Q: What does r²SCAN+rVV10 give for epitaxial Ni strained to the in-plane lattice of Cu(111) (1-monolayer film)?
A: The work function is 4.97 eV, the shortest distance from the first layer to substrate Cu is 2.47 Å, the Bader charge per atom of the first layer is -0.04 e, the magnitude of the top layer's Hirshfeld spin moment per atom is 0.71 μB and the top layer's d-band centre relative to the Fermi level is -1.49 eV.

Q: What does r²SCAN on r²SCAN+rVV10 geometries give for a free-standing (001) slab of monoclinic (P21/c) HfO2 with 6 cation layers (2×1 cell, bare, doped with 2 Gd for Hf and 1 O vacancy per 53 Å² cell, dopants in the outermost cation layer) (remark: not checked against measurements; includes a lasting rearrangement of the host)?
A: The solution energy (taking up bixbyite Gd2O3 and giving off monoclinic HfO2) is -0.283 eV per Gd and the change on doping in the vacuum-level step (face near the dopants minus far face) is -1.22 eV.

Task: estimate the DFT-r2SCAN result for a Ga atom (bonded to 5 O; 3.43 Å from the defect) at an O vacancy (charge 0; the missing O was bonded to 1 In and 2 Ga; nearest metals Ga at 1.4 Å, Ga at 2.0 Å, In at 2.1 Å, Ga at 3.4 Å and Ga at 3.4 Å) in amorphous In-Ga mixed oxide with a molar In-to-Ga ratio of 1:2 (remark: such values missed their lab check; a learned potential made the glass).
Answer: quadrupole coupling C_Q of ⁷¹Ga -23.0 MHz and field-gradient asymmetry η 0.20

Q: What does LAK on r²SCAN geometries give for an O atom (bonded to 1 In, 1 Ga and 1 Zn at 1.84 to 2.09 Å) in amorphous InGaZnO_x (In/Ga/Zn molar ratio 2/2/1) (quenched sample no. 5, free of defects) (remark: such values missed their lab check; a learned potential made the glass)?
A: The quadrupole coupling C_Q of ¹⁷O is 4.36 MHz.

Task: estimate the r²SCAN-D4//ωB97X-D3(BJ) result for the gas-phase dissociative ionization e⁻ + HfI(NMe2)2 → HfI(NMe2) + NMe2⁺ + 2 e⁻ (remark: not checked against measurements; a ground state's spin is unsure; the ion is taken intact, though it has a lower isomer).
Answer: thermochemical threshold energy at 0 K 12.63 eV

Q: What does r²SCAN on r²SCAN+rVV10 geometries give for a Si atom (in C3H9Si; bonded to 3 C, and to O of the surface) of the adsorbed product of the step SiMe3(NMe2) → SiMe3* + NMe2* on adsorbate-free wurtzite-type ZnO(10-10) (θ = 0.75 nm⁻²) (remark: the product may have lower forms)?
A: The Bader charge of Si (ground state) is 2.87 e, the Bader charge of Si (with the core hole, counting its charge) is 2.10 e and the adsorbate's gain of Bader electrons with the core hole (which overstates the charge transfer) is 0.28.

Q: What does HISS give for a N2 molecule at an interstitial site in amorphous InGaZnO with an In:Ga:Zn ratio of 2:1:2 (EF = EC, N2 gas reference) (remark: a learned potential made the glass; not checked against measurements; without dispersion)?
A: The standard deviation over sites beside voids of the formation energy (charge 0) is 0.51 eV.

Q: What does r²SCAN+rVV10 give for one H2O molecule in amorphous Al2SiO5 network (at rest in the deepest energy well of a single cell, centered 2.23 Å from the closest atom of the undisturbed matrix, with a closest contact of 1.61 Å between H and O) (remark: a learned potential made the glass; bonds of the glass change; for the intact gas, which may also react with the glass)?
A: The harmonic wavenumber of the guest with the glass held still (7th highest mode) is 430 cm-1, the harmonic wavenumber of the guest with the glass held still (8th highest mode) is 250 cm-1 and the harmonic wavenumber of the guest with the glass held still (9th highest mode) is 190 cm-1.

Task: estimate the DFT-HSE06 result for a Ta dopant on a Zr site in m-O2Zr (remark: a lower state may be missing; this method missed its lab check on levels).
Answer: zero phonon line (hole capture at charge 0) 4.63 eV, relaxation energy (hole capture at charge 0) 0.85 eV, mean phonon energy (hole capture at charge 0) 81 meV, lower bound on the Huang Rhys factor (hole capture at charge 0) 10.5, classical barrier to nonradiative capture (hole capture at charge 0) 4.19 eV and emission peak if radiative (hole capture at charge 0) 3.78 eV

Task: estimate the DFT-HSE06 result for an Al dopant on a Si site paired with a H interstitial defect in beta-N4Si3 (charge -1, spin 1/2, about Cs symmetry, nucleus: H with 3 N at 2.37 to 2.51 Å, 1 Al at 2.59 Å and 1 Si at 2.71 Å, part of the defect and with the most spin) (remark: this charge is never the stable one).
Answer: principal ¹H hyperfine value (smallest in size) 1354 MHz, principal ¹H hyperfine value (middle in size) 1357 MHz and principal ¹H hyperfine value (largest in size) 1359 MHz

Q: What does optB88-vdW//rev-vdW-DF2 give for the dissociation of adsorbed SiCl3I into adsorbed SiCl2I and Cl on the Co/Si-terminated CoSi(100) surface (remark: the same calculation in rev-vdW-DF2 missed its lab check; DFT didn't follow the whole path)?
A: The activation barrier from the adsorbed reactant is 0.21 eV and the energy of the transition state relative to the gas-phase reactant is -0.87 eV.

Task: estimate the LAK on r²SCAN geometries result for an O atom (bonded to 2 In and 2 Ga; 3.70 Å from the defect) at interstitial H (charge -1; as H on metal; nearest metals In at 1.8 Å, In at 2.2 Å, Ga at 2.3 Å, In at 2.6 Å and Ga at 3.5 Å) in amorphous In-Ga oxide (In:Ga = 2:1) (remark: such values missed their lab check; a learned potential made the glass; usually not the lowest form at this charge).
Answer: quadrupole coupling C_Q of ¹⁷O 2.58 MHz

Task: estimate the PBE0-D3(BJ) result for the gas-phase reaction Rh(iPr-amd)(chd) + H2 → RhH(chd) + HiPr-amd (chd: 1,3-cyclohexadiene, iPr-amd: N,N'-diisopropylacetamidinato) (remark: not checked against measurements; the saddle lies below the separated products; oxidative addition wasn't searched).
Answer: activation enthalpy at 298 K (one step, from separated reactants) 42.4 kJ/mol and activation entropy at 298 K and 1 bar (one step, from separated reactants) -134 J/(mol K)

Q: What does r²SCAN+rVV10 give for fluorinated rutile SnO2(110), with 4.7 terminal F and 4.7 bridging F per nm², after adsorbing 6.2 HF per nm² (1.29 nm² cell) (remark: a rebuilt layer, which a real surface needn't reach; sensitive to the slab's thickness)?
A: The mean Bader charge before the modification (surface Sn bonded to 1 F of the added atoms) is 2.65 e, the mean Bader charge after the modification (surface Sn bonded to 1 F of the added atoms) is 2.67 e, the mean length of the intact back bonds to O before the modification (surface Sn bonded to 1 F of the added atoms) is 2.089 Å and the mean length of the intact back bonds to O after the modification (surface Sn bonded to 1 F of the added atoms) is 2.069 Å.

Q: What does r²SCAN on r²SCAN+rVV10 geometries give for a free-standing (100) film of 10 cation layers cut from α-PbO2-type (Pbcn) TiO2 (indexed on a 4.5 × 5.5 × 4.9 Å cell, bare) (remark: not checked against measurements; these methods wrongly put other TiO2 phases below rutile)?
A: The energy relative to the bulk rutile (P42/mnm) phase is 228.0 meV per cation and the energy of the crystal that it was cut from relative to the bulk rutile (P42/mnm) phase is -19.5 meV per cation.

Task: estimate the scalar-relativistic CCSD(T) result for a two-atom system of uncharged He and Cr in free space (lowest-energy state found, with respect to the isolated atoms) (remark: not checked against measurements).
Answer: interaction energy (1.3 Å apart) 3.462 eV, interaction energy (1.4 Å apart) 2.413 eV, interaction energy (1.5 Å apart) 1.650 eV, interaction energy (1.6 Å apart) 1.170 eV, interaction energy (1.8 Å apart) 0.661 eV and interaction energy (2 Å apart) 0.420 eV

Task: estimate the HISS result for V_O–Cl complex near the a-SiO2/a-InGaZnO4 interface (2.2 Å from interface 1 on the amorphous InGaZnO4 side) (remark: one site in one model; shallow levels aren't counted).
Answer: stable charge across the gap of amorphous InGaZnO4 1 e

Task: estimate the PBE0-D3(BJ)//ωB97X-D3(BJ) result for gas-phase formation of the bare Mo⁺ ion via e⁻ + Mo(O2CH) → Mo⁺ + O2CH + 2e⁻ (remark: not checked against measurements).
Answer: thermochemical threshold energy at 0 K 10.70 eV

Task: estimate the ωB97M-V//ωB97X-D3(BJ) result for the dissociative (e,2e) reaction of gas-phase GaH2 leading to neutral GaH and the H⁺ ion (remark: not checked against measurements).
Answer: thermochemical threshold energy at 0 K 15.07 eV

Task: estimate the ωB97M-V/SMD//B3LYP-D4 result for aqueous-phase Si–N bond breaking by NH3 in silicon nitride modeled by the Si(NHSiH3)2(OH)-NHSiH3 cluster (3 additional explicit water molecules, 1 M etchant, associative mechanism) (remark: this method missed its lab check; in ωB97M-V/SMD it lies below a neighboring minimum, so is no barrier from that side).
Answer: Gibbs energy of the second transition state relative to the separated reactants (Si-N breaks, 25 °C) 81.5 kJ/mol

Q: What does harmonic transition-state theory on r²SCAN+rVV10//rev-vdW-DF2 give for Cl transfer from adsorbed SiBr2Cl2 to the Si/Ti-terminated C54-TiSi2(131) surface (unit cell with a < b < c) to give SiBr2Cl* and Cl* (remark: the same calculation in rev-vdW-DF2 missed its lab check on barriers; it probably has a faster way to split)?
A: The log10 of the forward rate constant in s⁻¹ (200 °C) is 11.5, the log10 of the forward rate constant in s⁻¹ (300 °C) is 11.7, the log10 of the forward rate constant in s⁻¹ (400 °C) is 11.9, the log10 of the backward rate constant in s⁻¹ (300 °C, per site at unit coverages) is -12.6 and the log10 of the reaction probability per collision from the gas (300 °C) is 0.0.

Q: What does optB86b-vdW on r²SCAN geometries give for a Ti dopant on a Ni site in AlNi (Pm-3m, cubic) (rich limits from the elemental reference phases or the onset of spontaneous vacancy formation, neglecting secondary compound phases) (remark: not checked against measurements)?
A: The solution energy (Ni-rich, Ti from bulk Ti) is 1.88 eV and the solution energy (Al-rich, Ti from bulk Ti) is 0.81 eV.

Q: What does PBE0-D3(BJ)//ωB97X-D3(BJ) give for the homogeneous gas-phase protolytic reaction between Al(CH3)2Cl and N2H4 producing Al(NH2NH)(CH3)2 and HCl?
A: The reaction enthalpy at 298 K is 75.0 kJ/mol.

Q: What does r²SCAN ΔSCF give for an O atom (neighbours Ga at 1.83 Å (which has 4 O), In at 2.16 Å (5 O), In at 2.30 Å (5 O), In at 2.55 Å (4 O); 2.75 Å from the defect) at an O vacancy holding one H (charge -1; as H on metal; the missing O was bonded to 2 In, 1 Ga and 1 Zn; nearest metals Ga at 1.8 Å, In at 1.9 Å, Zn at 2.6 Å, In at 3.0 Å and Ga at 3.6 Å) in amorphous InGaZnO_x (In/Ga/Zn molar ratio 1/3/2) (remark: not checked against measurements; a learned potential made the glass; it may ionize in a larger cell; metals trap two of the electrons, and in HSE06 such forms are almost never as stable as charge +1; without the cell's charged background, about 0.2 eV higher per unit of positive charge)?
A: The core-level O 1s binding-energy shift (relative to its element's mean in the defect-free film) is 0.36 eV.

Task: estimate the DFT-r2SCAN result for Ni2ScAl (Fm-3m) (remark: not checked against measurements).
Answer: share of the projected density of states at the Fermi level (Ni p orbitals) 3 % and share of the projected density of states at the Fermi level (Ni d orbitals) 51 %

Task: estimate the DFT-r2SCAN result for an O atom (bonded to 2 In and 2 Zn at 1.92 to 2.27 Å) in amorphous InGaZnO_x (In/Ga/Zn molar ratio 4/2/3) (quenched sample no. 4, free of defects) (remark: such values missed their lab check; a learned potential made the glass; the sign means little, as η is near 1).
Answer: quadrupole coupling C_Q of ¹⁷O -2.54 MHz and field-gradient asymmetry η 0.99

Q: What does RPBE-D3//r²SCAN+rVV10 give for SiCl4 adsorbed on bare amorphous HfO2 (coverage 0.84 per nm², reacted: split into SiCl2 (on O) and 2 × Cl (on Hf), 2 Si-Cl bonds opened) (remark: not checked against measurements; one small patch, and a learned potential made the glass; other products may be lower)?
A: The reactive adsorption energy from the gas (negative if exothermic) is -2.38 eV.

Q: What does PBE0-D3(BJ)//ωB97X-D3(BJ) give for the reaction NbCl5(AsH3)(g) + e⁻ → NbCl5⁻(g) + AsH3(g) (remark: not checked against measurements)?
A: The thermochemical threshold energy at 0 K is -2.68 eV.

Q: What does r²SCAN+rVV10 give for the reaction Si-O + H2 → Si-H + H-O of one molecule with one Si-O bond in H-free amorphous silicon oxycarbide with 9 at.% C (Si42C10O64 model) (saddle-point geometry for one typical bond, originally r(Si–O) = 1.63 Å, θ(Si–O–Si) = 134°, CN(attacked Si) = 4 O, CN(leaving O) = 2 Si) (remark: the glass is a bond-switching model)?
A: The Bader charge of the attacked Si is 3.20 e, the Bader charge of the leaving O is -1.56 e, the Bader charge of the molecule's attacking H is -0.61 e and the Bader charge of the transferred H is 0.59 e.

Q: What does transition-state theory on r²SCAN+rVV10 give for the reaction Mg(C5H5)2(g) + NH2* → NH(MgC5H5)* + C5H6(g) (exchange with a surface group; the two bonds swap partners) at a surface Ga atom on otherwise clean In0.25Ga0.75N(10-10) (a neighbouring N bears H, 1.39 nm² cell) (remark: not checked against measurements; a higher saddle may lie on the way; a lower path may exist; crowded by its periodic images; one random arrangement of the alloy; the products lie above the transition state; the saddle covers only a later part of the step)?
A: The log10 of the rate constant of crossing the barrier in s⁻¹ (from the start of the path, 700 °C) is 4.5, the log10 of the rate constant of crossing the barrier in s⁻¹ (from the start of the path, 900 °C) is 6.0 and the log10 of the rate constant of crossing the barrier in s⁻¹ (from the start of the path, 1100 °C) is 7.1.

Task: estimate the DFT-HSE06 result for wurtzite AlN with an In cation site fraction of 8.33% and every dopant column along c fully occupied (unstrained Al44In4N48 supercell).
Answer: longitudinal sound speed along c at open circuit 10.33 km/s

Q: What does DFT (LDA) give for tetragonal (P42/nmc) HfO2 with Fe on 6.25% of the cation sites and compensating vacancies on 1.56% of the O sites (stress-free, one quasi-random Hf30Fe2O63 cell) (remark: not checked against measurements; the tetragonal cell is distorted, and is tetragonal only on average)?
A: The mean optical permittivity is 5.31.